Computed values

TlSbSe2 [P-1, #2] was studied in r2SCAN+rVV10, where its shear modulus equals 11.2 GPa and its Young's modulus equals 29.4 GPa.
Within r2SCAN+rVV10, Sm2MgN4S [P4/nmm] is found to have a shear modulus of 28.6 GPa and a Young's modulus of 70 GPa.
Within r2SCAN+U, FeTiO4 [I41md, #109] is found to have a shear modulus of 93 GPa and a Young's modulus of 240 GPa.
FeCrO2(OH)2 [Pm, #6] was studied in r2SCAN+U, where its shear modulus equals 102 GPa and its Young's modulus equals 252 GPa.
half-Heusler ScPdBi was studied in r2SCAN+rVV10, where its shear modulus equals 43 GPa and its Young's modulus equals 112 GPa.
TiFeSi [P-62m, #189] was studied in PBE, where its shear modulus equals 82 GPa and its Young's modulus equals 212 GPa.
Within r2SCAN, K2BaTa2O7 [I4mm, #107] is found to have a shear modulus of 70 GPa and a Young's modulus of 178 GPa.
Within r2SCAN, LaGdSb4 [Cmc21, #36] is found to have a shear modulus of 31 GPa and a Young's modulus of 78 GPa.
Sc3Zr3N2S4 [P-6m2, #187] was studied in r2SCAN, where its shear modulus equals 105 GPa and its Young's modulus equals 256 GPa.
NbCoB [P4/nmm, #129] was studied in r2SCAN, where its shear modulus equals 164 GPa and its Young's modulus equals 407 GPa.
Within r2SCAN+rVV10, RbLuMnTe3 [Cmcm, #63] is found to have a shear modulus of 15 GPa and a Young's modulus of 37 GPa.
AlB2-type CaGa2 was studied in r2SCAN, where its shear modulus equals 35 GPa and its Young's modulus equals 85 GPa.
NaTaO3 [R-3] (no spin) was studied in r2SCAN, where its shear modulus equals 45 GPa and its Young's modulus equals 116 GPa.
Within r2SCAN, ZrNi2Cu [Cmcm] is found to have a shear modulus of 57.7 GPa and a Young's modulus of 156 GPa.
Within r2SCAN, Ca3NF3 [Pm-3m] is found to have a shear modulus of 57 GPa and a Young's modulus of 139 GPa.
Within r2SCAN, NiAs-type IrSn is found to have a shear modulus of 63 GPa and a Young's modulus of 168 GPa.
Within r2SCAN, KHgF3 [Pnma] is found to have a shear modulus of 12 GPa and a Young's modulus of 34 GPa.
EuCo2Si2 [I4/mmm, #139] was studied in r2SCAN, where its shear modulus equals 88 GPa and its Young's modulus equals 209 GPa.
Y3Mn2N5 [Immm, #71] was studied in r2SCAN, where its shear modulus equals 115 GPa and its Young's modulus equals 283 GPa.
Within r2SCAN, Ni3GaAl [R-3m, #166] is found to have a shear modulus of 47 GPa and a Young's modulus of 130 GPa.
SrAgBi [P63/mmc, #194] was studied in r2SCAN+rVV10, where its shear modulus equals 27 GPa and its Young's modulus equals 67 GPa.
BaSr2UO6 [Pc, #7] was studied in r2SCAN, where its shear modulus equals 42 GPa and its Young's modulus equals 110 GPa.
Within r2SCAN, Nb4H7 [P-43m, #215] is found to have a shear modulus of 71 GPa and a Young's modulus of 190 GPa.
GdScAl2 [Fm-3m, #225] was studied in r2SCAN, where its shear modulus equals 37 GPa and its Young's modulus equals 94 GPa.
Sc2Ti5B6N4 [R-3m, #166] was studied in PBE, where its shear modulus equals 211.4 GPa and its Young's modulus equals 493 GPa.
Within r2SCAN, NdRu2P2 [I4/mmm] is found to have a shear modulus of 64 GPa and a Young's modulus of 157 GPa.
CoIr [P4/mmm, #123] was studied in r2SCAN, where its shear modulus equals 146 GPa and its Young's modulus equals 368 GPa.
Within PBE, Cu2Be3S5 [I-4m2] is found to have a shear modulus of 41 GPa and a Young's modulus of 107 GPa.
TlAlCrF7 [Cmcm] was studied in r2SCAN+rVV10, where its shear modulus equals 35 GPa and its Young's modulus equals 87 GPa.
Na2TiSbO5F [Pc, #7] was studied in r2SCAN, where its shear modulus equals 90.8 GPa and its Young's modulus equals 222 GPa.
Within r2SCAN, rock salt europous oxide is found to have a shear modulus of 65.6 GPa and a Young's modulus of 163 GPa.
SrEuSi4 [I-4m2, #119] was studied in r2SCAN, where its shear modulus equals 47 GPa and its Young's modulus equals 112 GPa.